Calculated properties

Crystal, Case, Theory, Remark, Result
wurtzite AlN, "Sc atom occupying an Al lattice site paired with a Sc atom occupying an Al lattice site, q = 0", r2SCAN, -, net Bader charge of one aluminum atom located 3.8 Å from the centre of the defect 2.40 e; net Bader charge of one aluminum atom located 4.1 Å from the centre of the defect 2.40 e; net Bader charge of one nitrogen atom located 4.3 Å from the centre of the defect -2.40 e; average partial charge from Bader analysis of 2 aluminum atoms 4.4 Å away from the defect center 2.40 e; net Bader charge of one aluminum atom located 6.2 Å from the centre of the defect 2.40 e
clean Al(111) surface, "surface Al atom (bonded to 9 Al, and to O of the adsorbate; level with the adsorbate-free surface's top heavy atom; one of 2 alike) beside reacted Mo(CO)6 (split into C6MoO5 (on Al) and O (on Al)), adsorption density 0.91 nm⁻²", r2SCAN on r2SCAN+rVV10 geometries, other products may be lower, "net Bader charge of the aluminum atom in the ground state 0.71 e; Bader atomic charge q(Al) in the core-hole final state, hole charge counted -0.52 e"